Computed values

Within HSE12s, a neutral Zn-on-Rh antisite (site 1 of 2) in Rh3Zn in I4/mmm (32-atom cell) is found to have a density of states within about 0.4 eV of the Fermi level of 0.584 states/eV per atom.

Within DFT-HSE06, Fe2RuNi2Cu in #5 is found to have a density of states within about 0.4 eV of the Fermi level of 0.420 states/eV per atom, a spin polarisation near the Fermi level of -16.07 % and a largest spin moment on one atom of 3.370 μB.